DFT results

Formula  Space group  System  Theory  ΔEf [eV atom⁻¹]  measured
Cs2GdAlO4  I-4  -  DFT-r2SCAN  -2.73  -
PdPtF₆  R-3  -  DFT-PBE  -1.28  -
LiAlCr₂N₄  Pnnm  -  DFT-r2SCAN  -0.86  -
lithium octasulfide  C2  -  DFT-r2SCAN  -0.38  -
Eu₃Cu₂P₂N  R-3m  -  DFT-PBE  -0.92  -
AgTe₃  Im-3m  -  r2SCAN+rVV10  -0.02  -
Sr3CrSbO3  P63/m  -  r2SCAN+rVV10  -2.39  -
SrCu₃O₄  Cmmm  -  r2SCAN+rVV10  -1.36  -
Ca₂HfSnO₆  P2₁/m  -  DFT-PBE  -2.79  -
Cu₂Mn₃O₈  C2/m  -  DFT-r2SCAN  -1.59  -
RbPdAuCl₄  P2₁/c  -  DFT-r2SCAN  -1.02  -
BaRh₂Sb₂  P4/nmm  no spin  DFT-r2SCAN  -0.78  -
Gd(NO₃)(OH)₂  P2₁  -  r2SCAN+rVV10  -1.66  -
Sm₂RuAl₃  P6₃/mmc  no spin  DFT-PBE  -0.56  -
RbSmS₂  R-3m  -  r2SCAN+rVV10  -2.15  -
LaCoGeH  P4/nmm  -  DFT-r2SCAN  -0.63  -
Ni₂RhPtSi₂  P-62m  -  DFT-r2SCAN  -0.64  -
NaMnFeO₃  C222  -  r2SCAN+U  -1.81  -
NaMnSb  P4/nmm  -  DFT-HSE06  -0.53  -
Ag2Te2S5  P1  no spin  DFT-PBE  0.04  -
Zr5Ta3N4  P4mm  -  DFT-r2SCAN  -1.29  -
Rb2CO3  C2/c  -  DFT-PBE  -1.74  Rb2CO3 (P21/c): formation enthalpy -273.22 kcal/mol, or -1.9747 eV/atom (298 K)
LiMo₃Te₃  P6₃/m  -  DFT-r2SCAN  -0.45  -
NiFeVO₄  Imma  -  DFT-HSE06  -2.10  -
SrCaAg₂P₂  Pnnm  -  DFT-HSE06  -0.81  -
Ba₂Mn₃Sb₂O₂  I4/mmm  -  r2SCAN+rVV10  -1.52  -
Sr₂AsF  P2₁/c  -  DFT-r2SCAN  -2.42  -
NaZn₄As₃  P4/mmm  -  r2SCAN+rVV10  -0.28  -
YFe₈Si₄  I4/mmm  -  DFT-r2SCAN  -0.27  -
PdTl₂Pb₅  I4/m  -  DFT-r2SCAN  -0.06  -
GdYF₆  P2₁/m  -  DFT-r2SCAN  -4.45  -
Rh₂Ir₂Be₃B  Cmmm  -  DFT-PBE  -0.49  -